Computed values

r²SCAN on HSE06 geometries predicts that a substitutional N atom paired with a substitutional Au atom in diamond cubic Si (charge +1, spin 1/2, about C1 symmetry, nucleus: Si with 4 Si at 2.35 to 2.36 Å, 3.76 Å from the atom with the most spin) (remark: the isotropic part lacks core polarization) has an isotropic ²⁹Si hyperfine coupling a of -20.7 MHz and an axial ²⁹Si hyperfine coupling b (A∥ = a + 2b) of -4.73 MHz.

r²SCAN on HSE06 geometries gives a C-site vacancy paired with P at the C position in 4H-SiC (4H polytype, charge 0, spin 1/2, on the hexagonal site of C and the quasi-cubic site of C, about Cs symmetry, nucleus: Si with 4 C at 1.88 to 1.90 Å, 3.11 Å from the atom with the most spin, mean of 2 alike) (remark: this charge is never the stable one; rough, as it's sensitive to the k-mesh; the isotropic part lacks core polarization) an isotropic ²⁹Si hyperfine coupling a of -11.1 MHz and an axial ²⁹Si hyperfine coupling b (A∥ = a + 2b) of -2.42 MHz.